Calculated properties

| Compound | Space group | System | Method | Remark | Result |
|---|---|---|---|---|---|
| monoclinic AlPSe₃ | C2/m | neutral selenium on the phosphorus site (SeP), pure-element reservoirs, 30-atom supercell | PBEsol+D3 | doubtful: it includes the strain energy of another functional's geometry | E_f 0.88 eV |
| monoclinic Zn₄Ba₃Ge₂ | C2/m | - | r2SCAN | - | unit cell dimension a 12.48 Å; unit-cell parameter b 4.414 Å; lattice constant c 9.170 Å |
| AuPtLaSi₂ | - | (100) film, ~11 Å thick, indexed on the ordered crystal's axes | HISS+SOC | - | density of electronic states g(E) within roughly 0.2 eV on either side of the Fermi level 0.364 states/eV per atom |
| Sc3HfZr2Ir6 | Cmmm | - | PBEsol | - | formation enthalpy -0.91 eV per atom |
| monoclinic Ga₃AlLu₄C₄ | Cm | - | PET-MAD-S 1.6 (machine-learned potential) | - | bulk modulus K 109 GPa |
| CaLaAgTe3 | Cmcm | - | PBEsol | - | formation enthalpy -1.20 eV per atom |
| trigonal In₃Ni₂ | P-3m1 | substitutional iridium on the indium site (IrIn) (6-fold site), site fraction 1/18 | LDA (VWN) | - | density of electronic states g(E) within roughly 0.4 eV on either side of the Fermi level 0.496 states/eV per atom |
| monoclinic Co₂LuY₃Mg₃ | Pm | - | AM05 | doubtful: it includes the strain energy of another functional's geometry | E_mix (ref. Mg₃Y₄Co₂ and Mg₃Lu₄Co₂, both P2/m) -0.398 meV/atom |
| tetragonal Sn₄PtIr₃La₂ | P-4m2 | - | PBEsol | - | density of electronic states g(E) within roughly 0.4 eV on either side of the Fermi level 0.654 states/eV per atom |
| tetragonal Sc₄AsSe₄ | I4/m | - | MACE-MPA-0 (machine-learned potential) | - | lowest ω_opt(Γ) (< 0 if imaginary) 74.54 1/cm |
| double perovskite YBa₂SbO₆ | Fm-3m | substitutional molybdenum on the antimony site (MoSb), site fraction 1/4 | rMS-RPBEl | - | total magnetization of the cell 0.999 Bohr magnetons; largest on-site spin moment 0.800 Bohr magnetons |
| monoclinic AlGa₂As₃ (100) surface | C2 | 18.0 Å slab | HSE06 | - | E_vac − E_VBM 5.47 eV |
| TiPd2Zn3 | P4mm | (110) surface, 6.7 Å film | LDA | doubtful: it includes the strain energy of another functional's geometry | γ_surf 1.76 J/m² |
| tetragonal TiBa₂Se₄ (100) surface | I4/mmm | 7.4 Å slab | r2SCAN | - | γ_surf 0.49 J/m² |
| tetragonal WTa₈ | I4/mmm | neutral nitrogen interstitial (Nᵢ), 27 atoms per supercell | HSE06 | - | density of electronic states g(E) within roughly 0.4 eV on either side of the Fermi level 0.805 states/eV per atom |
| AgCuAl | P21/m | (010) surface, 11.0 Å film | WC | doubtful: it includes the strain energy of another functional's geometry | γ_surf 1.24 J/m² |